DFT results

When a random alloy of GaP0.107As0.893 [P63mc] is calculated with HSE06, the conduction band edge near k = (0.45, 0, 0.33) relative to the VBM is 1.78 eV.
When BeAg₂SiTe₄ [I-4] is calculated with r2SCAN+rVV10, the enthalpy of formation is -0.17 eV/atom.